{"compound": "monoclinic ZrO2", "space_group": "P21/c", "system": "Ta on Zr's site next to a vacancy of O, charge 0, spin 1/2, on the O site with 4 Zr at a mean 2.21 Å, about C1 symmetry, nucleus: Zr with 7 O at 2.04 to 2.27 Å, 3.58 Å from the atom with the most spin", "method": "HSE06", "remark": "not checked against measurements", "⁹¹Zr quadrupole coupling constant CQ [MHz]": -22.2, "nuclear quadrupole coupling asymmetry η": 0.62}
{"compound": "HfZrO4", "space_group": "Pc", "system": "La on Zr's site next to Sc on Hf's site, polar orthorhombic phase, Hf and Zr in alternate (001) planes, charge -1, spin 1/2, about C1 symmetry, nucleus: Zr with 7 O at 2.03 to 2.28 Å, 2.09 Å from the atom with the most spin", "method": "PBEsol on HSE06 geometries", "remark": "this charge is never the stable one", "⁹¹Zr quadrupole coupling constant CQ [MHz]": 38.8, "net unpaired spin inside the atomic Voronoi polyhedron [electrons]": -0.011}